Simulation summary

At the r2SCAN+rVV10 level, a surface Si atom (bonded to F and 2 Si, and to O of the adsorbate; 1.4 Å below the adsorbate-free surface's top heavy atom) beside reacted HCOOH (inserted into a surface Si-Si bond) on 2×1-reconstructed Si(100) slab with both atoms of every dimer singly F-terminated (at a coverage of 0.85/nm²) (remark: other products may be lower) shows a bond length Si-F of 1.60 Å, a shortest bond length Si-Si of 2.32 Å, a longest bond length Si-Si of 2.36 Å and a bond length Si-O (to the adsorbate) of 1.64 Å.

According to r2SCAN+rVV10, a Si atom (bonded to 2 F, and to N of the surface) of intact adsorbed SiF2 on bare TiN(100) (coverage 0.86 per nm²) has a bond length Si-F of 1.72 Å, a bond length Si-N (to the surface) of 1.80 Å and a height above the adsorbate-free surface's top heavy atom of 1.9 Å.